Calculated properties

Task: estimate the rev-vdW-DF2 result for HgCN2 (space group P2_1/c, #14) (under 8 GPa pressure).
Answer: mean electron mass 0.50 m_e

Task: estimate the r²SCAN result for Ga3Al2P4Sb (space group Imm2) (+1.5% biaxial strain in the (001) plane).
Answer: mean electron mass 0.22 m_e

Q: What does GGA-PBEsol give for MgZn5S6 (space group C222, #21) ([001] axis strained uniaxially by -1%)?
A: The mean electron mass is 0.18 m_e.

Task: estimate the LDA result for ScGe2SbTe5 (space group P3m1, #156) (under 1 GPa pressure) (remark: doubtful).
Answer: mean electron mass 0.82 m_e

Q: What does r²SCAN give for La2NSeF (space group C2/m, #12)?
A: The mean electron mass is 1.04 m_e.

Q: What does GGA-PBEsol give for NaCuMnSe2 (space group Cm) (remark: doubtful)?
A: The mean electron mass is 0.19 m_e.

Task: estimate the HSE06+D3 result for Al4Te4BrClI2 (space group P1, #1).
Answer: mean electron mass 0.38 m_e

Task: estimate the HSE06+D3 result for C22H18B2 (space group P2_1/c, #14) (remark: doubtful).
Answer: mean electron mass 3.62 m_e